crystal & system & functional & Rh-O distance to the leaving ligand in the reactant [Å] & total Wiberg-Mayer bond order to the leaving ligand & relaxed force constant of the bond that breaks [N/m] & Bader charge on the leaving ligand in the reactant [e] & electronic dissociation energy to unrelaxed fragments [kJ/mol] \\
\hline
gas-phase reaction RhCp(CO)(thf) → RhCp(CO) + THF & thf: tetrahydrofuran & PBE0-D3(BJ) & 2.154 & 0.24 & 108 & 0.08 & 102 \\